DFT results

With r2SCAN meta-GGA, we obtain for Heusler Ni2HfAl a volume per atom of 13.8 Å^3/atom.

Calculations on TiTa2Nb2 in I4/mmm with r2SCAN meta-GGA yield a volume per atom of 17.9 Å^3/atom.